Computed values

According to r²SCAN, CaMg3Zn8 (space group R3m) has an imaginary part of the interband dielectric function at 0.5 eV of 147, an imaginary part of the interband dielectric function at 0.75 eV of 102, an imaginary part of the interband dielectric function at 1 eV of 59, an imaginary part of the interband dielectric function at 1.25 eV of 44, an imaginary part of the interband dielectric function at 1.5 eV of 41 and an imaginary part of the interband dielectric function at 2 eV of 27. According to r2SCAN+rVV10, SrPtSb-type PtBaAs has an imaginary part of the interband dielectric function at 0.5 eV of 0.43, an imaginary part of the interband dielectric function at 0.75 eV of 1.7, an imaginary part of the interband dielectric function at 1 eV of 2.2, an imaginary part of the interband dielectric function at 1.25 eV of 15, an imaginary part of the interband dielectric function at 1.5 eV of 24 and an imaginary part of the interband dielectric function at 2 eV of 7.1. According to r²SCAN, AlAu4Y2Si3 (space group P-4m2) has an imaginary part of the interband dielectric function at 3 eV of 16 and an imaginary part of the interband dielectric function at 5 eV of 8.0. At the r²SCAN level, ZnAlB (space group P-3m1) shows an imaginary part of the interband dielectric function at 3 eV of 18 and an imaginary part of the interband dielectric function at 5 eV of 2.7. At the r²SCAN level, Ga6Mg5Sc (space group Immm) shows an imaginary part of the interband dielectric function at 0.5 eV of 115, an imaginary part of the interband dielectric function at 0.75 eV of 76, an imaginary part of the interband dielectric function at 1 eV of 56, an imaginary part of the interband dielectric function at 1.25 eV of 50, an imaginary part of the interband dielectric function at 1.5 eV of 36 and an imaginary part of the interband dielectric function at 2 eV of 20. According to r²SCAN, Pt4Ca5Li4 (space group I4/m) has an imaginary part of the interband dielectric function at 0.5 eV of 57, an imaginary part of the interband dielectric function at 0.75 eV of 42, an imaginary part of the interband dielectric function at 1 eV of 36, an imaginary part of the interband dielectric function at 1.25 eV of 22, an imaginary part of the interband dielectric function at 1.5 eV of 19 and an imaginary part of the interband dielectric function at 2 eV of 9.9. According to r²SCAN, AlNi2Si (space group P21) has an imaginary part of the interband dielectric function at 0.5 eV of 23, an imaginary part of the interband dielectric function at 0.75 eV of 15, an imaginary part of the interband dielectric function at 1 eV of 13, an imaginary part of the interband dielectric function at 1.25 eV of 17, an imaginary part of the interband dielectric function at 1.5 eV of 23 and an imaginary part of the interband dielectric function at 2 eV of 23. According to r²SCAN, Zr4ScAs5 (space group Immm) has an imaginary part of the interband dielectric function at 3 eV of 11 and an imaginary part of the interband dielectric function at 5 eV of 11. At the r²SCAN level, CaRuO3 (space group Pnma) shows an imaginary part of the interband dielectric function at 0.5 eV of 23, an imaginary part of the interband dielectric function at 0.75 eV of 7.0, an imaginary part of the interband dielectric function at 1 eV of 3.2, an imaginary part of the interband dielectric function at 1.25 eV of 1.3, an imaginary part of the interband dielectric function at 1.5 eV of 0.63 and an imaginary part of the interband dielectric function at 2 eV of 1.5. According to r²SCAN, ZnRuNiNb (space group I-4m2) has an imaginary part of the interband dielectric function at 3 eV of 20 and an imaginary part of the interband dielectric function at 5 eV of 9.4. At the r²SCAN level, EuYbSn (space group P63/mmc) shows an imaginary part of the interband dielectric function at 3 eV of 10 and an imaginary part of the interband dielectric function at 5 eV of 7.4. According to r²SCAN, Zn3Rh5 (space group Cmmm) has an imaginary part of the interband dielectric function at 3 eV of 13 and an imaginary part of the interband dielectric function at 5 eV of 6.1.